Q: What does r2SCAN + SOC give for mobile electrons in Bi2O2S (P-3m1)?
A: The S (900 K, doping 1e+18 cm⁻³) is -725 μV/K, the S (900 K, doping 1e+19 cm⁻³) is -528 μV/K, the S (900 K, doping 1e+20 cm⁻³) is -337 μV/K and the S (900 K, doping 1e+21 cm⁻³) is -166 μV/K.

Q: What does HSE06 + SOC give for electrons in Zn4P6ON12 (I-43m)?
A: The S (900 K, doping 1e+18 cm⁻³) is -700 μV/K, the S (900 K, doping 1e+19 cm⁻³) is -502 μV/K, the S (900 K, doping 1e+20 cm⁻³) is -304 μV/K and the S (900 K, doping 1e+21 cm⁻³) is -108 μV/K.

Q: What does r2SCAN + SOC give for mobile electrons in lead tin telluride (PbSn3Te4) (Pm-3m) (remark: The undoped crystal's own electrons and holes change the coefficient by 10 μV/K or more up to 10¹⁹ per cm³ at 300 K, up to 10²⁰ at 600 K and up to 10²⁰ at 900 K, and the second set's often at heavier doping and lower temperature too. Those values, of which some even have their sign reversed, hang on the overlap, and on giving electrons and holes the same relaxation time. r2SCAN can close a real gap. HSE06 gives these bands no gap)?
A: The S (900 K, doping 1e+18 cm⁻³) is 94 μV/K, the S (900 K, doping 1e+19 cm⁻³) is 70 μV/K, the S (900 K, doping 1e+20 cm⁻³) is -111 μV/K and the S (900 K, doping 1e+21 cm⁻³) is -133 μV/K.

Task: estimate the r2SCAN + SOC result for p-type carriers in ordered SiSe0.5S1.5 (Cm).
Answer: S (900 K, doping 1e+18 cm⁻³) 751 μV/K, S (900 K, doping 1e+19 cm⁻³) 553 μV/K, S (900 K, doping 1e+20 cm⁻³) 355 μV/K and S (900 K, doping 1e+21 cm⁻³) 158 μV/K

Q: What does r2SCAN + SOC give for mobile electrons in tungsten molybdenum sulfide (W2MoS6) (P3m1) (remark: The undoped crystal's own electrons and holes change the coefficient by 10 μV/K or more up to 10¹⁸ per cm³ at 900 K, and the second set's often at heavier doping and lower temperature too. Those values hang on the gap, and on giving electrons and holes the same relaxation time. r2SCAN usually makes a gap too narrow. HSE06 gives these bands a gap of 1.35 eV)?
A: The S (900 K, doping 1e+18 cm⁻³) is -608 μV/K, the S (900 K, doping 1e+19 cm⁻³) is -502 μV/K, the S (900 K, doping 1e+20 cm⁻³) is -311 μV/K and the S (900 K, doping 1e+21 cm⁻³) is -145 μV/K.

Task: estimate the r2SCAN + SOC result for p-type carriers in MgTiTeO6 (P-31c) (remark: The holes are so heavy that they may hop rather than move in bands, which the calculation assumes).
Answer: S (900 K, doping 1e+18 cm⁻³) 900 μV/K, S (900 K, doping 1e+19 cm⁻³) 702 μV/K, S (900 K, doping 1e+20 cm⁻³) 503 μV/K and S (900 K, doping 1e+21 cm⁻³) 304 μV/K

Task: estimate the r2SCAN + SOC result for mobile electrons in Ba2SiTe4 (P2_1/m).
Answer: S (900 K, doping 1e+18 cm⁻³) -644 μV/K, S (900 K, doping 1e+19 cm⁻³) -449 μV/K, S (900 K, doping 1e+20 cm⁻³) -253 μV/K and S (900 K, doping 1e+21 cm⁻³) -86 μV/K

Q: What does HSE06 + SOC give for mobile electrons in Sr3Cu2Sc2O5S2 (I4/mmm)?
A: The S (900 K, doping 1e+18 cm⁻³) is -519 μV/K, the S (900 K, doping 1e+19 cm⁻³) is -323 μV/K and the S (900 K, doping 1e+20 cm⁻³) is -146 μV/K.